Simulation summary

FeSbO3 [Pnma] was studied in r2SCAN+U, where its weak magnetisation μ0M equals 8.5 mT.